Simulation summary

We ran rev-vdW-DF2 on the reaction Ir(CH2CHCH2)2* + O* → Ir(CH2CHCH2)(CH2CHCH)* + OH* on Ir(111) (remark: this method missed its lab check) and found that its activation barrier from the separately adsorbed reactants is 1.13 eV.
When Mg on the Zr site in monoclinic zirconia (charge 0, C1 symmetry, local vibrational mode: the only one, mainly a stretch of O-O) is calculated with HSE06 at r2SCAN's lattice (remark: its lab check passed, but had no case like this), the harmonic wavenumber is 943 cm-1.
When gaseous Sb2 (name: diantimony) is calculated with binary-encounter-Bethe (BEB) theory on G0W0 levels//ωB97X-D3(BJ) (remark: not checked against measurements), the electron energy at the peak of the ionization cross section is 44 eV.
We ran a mean-field microkinetic model on rev-vdW-DF2 (worse than guessing on published processes) on thermal ALD of Ni2Al3 on Al-terminated Ni2Al3(10-11) from NiCl2, then AlCl3, then H2 (doses: 10 Pa for 2 s then 100 Pa for 10 s then 100 Pa for 10 s, with 5 s purges) (remark: this model missed its lab check; growth may be false or begin too cold, as the functionals may put it too far downhill; growth from the precursor alone may be false; by-products leave only because the model's crowding weakens their binding; unlimited, CVD-like growth from an endless supply of gas, off the film's composition) and found that its net Al growth per cycle (400 °C) is 0.00 atoms/nm² and its net Ni growth per cycle (400 °C) is 16 atoms/nm².
We ran optB86b-vdW on r2SCAN geometries on vacancy-mediated migration of Ga in titanium nitride (TiN) (space group Fm3̄m) (on N's site, paired with a vacancy of N) (remark: not checked against measurements; activation energies built on it missed their lab check) and found that its migration barrier (in all three dimensions) is 2.89 eV and its top of the highest hop in which the guest moves (above the lowest guest-vacancy pair) is 2.31 eV.
When a hydroxyl's O at interstitial H (charge +1) in amorphous In-Zn mixed oxide with a molar In-to-Zn ratio of 1:3 is calculated with r2SCAN with a full core hole (remark: such values missed their lab check; a learned potential made the glass; some sites include a lasting rearrangement of the glass), the onset of the O K-edge absorption (where the cross-section reaches 0.25 Mb, with 1 eV broadening, calibrated to ZnO's measured peak, mean over 31 sites) is 533.41 eV, the onset of the O K-edge absorption (where the cross-section reaches 0.25 Mb, with 1 eV broadening, calibrated to ZnO's measured peak, lowest of 31 sites) is 532.90 eV, the onset of the O K-edge absorption (where the cross-section reaches 0.25 Mb, with 1 eV broadening, calibrated to ZnO's measured peak, highest of 31 sites) is 533.90 eV, the scatter (1σ) of the onset of the O K-edge absorption (over 31 sites) is 0.26 eV, the onset of the O K-edge absorption (where the cross-section reaches 0.25 Mb, with 1 eV broadening, calibrated to ZnO's measured peak, mean over the 6 sites where it's bonded to 2 In and 1 Zn) is 533.23 eV and the onset of the O K-edge absorption (where the cross-section reaches 0.25 Mb, with 1 eV broadening, calibrated to ZnO's measured peak, mean over the 4 sites where it's bonded to 1 In and 1 Zn) is 533.07 eV.
When the reaction MoCl5* → MoCl4* + Cl* on Si-terminated tetragonal MoSi2(112) precovered with 6.5 CH3 per nm² (1.24 nm² cell) is calculated with r2SCAN+rVV10//rev-vdW-DF2 (remark: the same calculation in rev-vdW-DF2 missed its lab check on clean surfaces' barriers; the surface itself rearranges; includes a transfer of charge that depends on the cell, and is probably overstated; it may split as it lands; the layer has a lower arrangement that the search missed; may include a further rebuilding of the surface), the activation barrier from the adsorbed reactant is 0.61 eV.
When the bilayer of one H-WTe₂ layer on one polar α-In₂Se₃-type Ga₂S₃ layer (1×1 on 1×1 cells, the polar layer strained to fit, as the polar layer's dipole switches from away from H-WTe2 to toward it) is calculated with HSE06-D3(BJ) on r2SCAN+rVV10 geometries (remark: not checked against measurements), the change in energy is 1.99 meV/Å² and the change in the electrostatic potential step (vacuum above minus below) is 3.289 V.
When Ti on Al's site in wurtzite AlN (space group P63mc) (charge 0, spin 1/2, about Cs symmetry, nucleus: Al with 4 N at 1.88 to 1.90 Å, 3.16 Å from the atom with the most spin, mean of 2 alike) is calculated with r2SCAN on HSE06 geometries (remark: the isotropic part lacks core polarization), the isotropic ²⁷Al hyperfine coupling a is 9.88 MHz and the axial ²⁷Al hyperfine coupling b (A∥ = a + 2b) is 1.00 MHz.
When a surface Ni atom (bonded to 4 Si, and to O of the adsorbate; 0.2 Å above the adsorbate-free surface's top heavy atom) beside intact adsorbed Ti(OiPr)4 on pristine NiSi(010) in the Pnma setting with b as the smallest lattice parameter (coverage 0.44 per nm²) is calculated with r2SCAN+rVV10 (remark: the thin slab distorts; the surface is metastable, as it has a lower form; partly dissociated, with a bond stretched by over 18%), the shortest bond length Ni-Si is 2.25 Å, the longest bond length Ni-Si is 2.36 Å and the bond length Ni-O (to the adsorbate) is 2.01 Å.
When the gas-phase dissociative ionization e⁻ + Cu(nacnac)(PF3) → Cu(nacnac) + PF3⁺ + 2 e⁻ (nacnac: N,N'-dimethyl-2,4-pentanediiminato) is calculated with B2GP-PLYP-D3(BJ)//ωB97X-D3(BJ) (remark: not checked against measurements), the thermochemical threshold energy at 0 K is 12.70 eV.
We ran transition-state theory on HSE06-D3(BJ)//r2SCAN+rVV10 with a ωB97M-V cluster correction on the etch step (*Ge)Si(OH)3 + HF(g) + H2O(g) → *GeH + H2O(g) + SiF(OH)3(g) (HF breaking the last Si-Ge back bond, with H2O as the proton's relay) on (111) surface of germanium with every outermost atom terminated by a single hydrogen atom (1.25 nm² cell) (remark: r2SCAN+rVV10 missed its lab check on barriers) and found that its log10 of the rate constant of crossing the barrier in s⁻¹ (from the adsorbed state, 25 °C) is -7.7, its log10 of the rate constant of crossing the barrier in s⁻¹ (from the adsorbed state, 250 °C) is 0.2 and its log10 of the rate constant of crossing the barrier in s⁻¹ (from the adsorbed state, 600 °C) is 4.3.
We ran harmonic transition-state theory on rev-vdW-DF2 on SiF₃CH₃* → CH₃* + SiF₃* on Pt(111) (remark: this method missed its lab check on barriers) and found that its log10 of the forward rate constant in s⁻¹ (200 °C) is -1.2, its log10 of the forward rate constant in s⁻¹ (300 °C) is 1.0, its log10 of the forward rate constant in s⁻¹ (400 °C) is 2.5, its log10 of the backward rate constant in s⁻¹ (300 °C, per site at unit coverages) is -5.7 and its log10 of the reaction probability per collision from the gas (300 °C) is -12.1.
When solid Cu(thd)2 (molecular crystal, space group P21/c, 2 formula units per primitive cell) is calculated with rev-vdW-DF2 (remark: this method missed its lab check on differences between like compounds), the change in zero-point energy on sublimation is -2.1 kJ/mol.
We ran DFT-r2SCAN on Ir on the Nb site in ζ-niobium pentoxide and found that its Bader charge of the Ir atom (defect charge +4) is 2.69 e, its Bader charge of the Ir atom (defect charge +3) is 2.58 e, its Bader charge of the Ir atom (defect charge +2) is 2.47 e, its Bader charge of the Ir atom (defect charge +1) is 2.33 e, its Bader charge of the Ir atom (defect charge 0) is 2.15 e and its Bader charge of the Ir atom (defect charge -1) is 1.96 e.
When the gas-phase TS for protolytic formation of Zn(NH₂)₂ from Zn(C₂H₅)(NH₂) and NH₃ with release of C₂H₆ (singlet path) is calculated with ωB97X-D3(BJ), the H-C distance (forming bond) is 1.45 Å and the H-C Mayer bond order (forming bond) is 0.43.